First-principles data

Within r2SCAN+rVV10, neodymium oxychloride in No. 129 is found to have a bulk modulus of 89 GPa.
Rh₆VO₄(PO₄)₅ in No. 38 was studied in r2SCAN, where its bulk modulus equals 133 GPa.
Bi3Sb4 in R-3m was studied in r2SCAN+D4, where its bulk modulus equals 58 GPa.
Within r2SCAN, MgHg₃As₁₆ in No. 4 is found to have a bulk modulus of 40 GPa.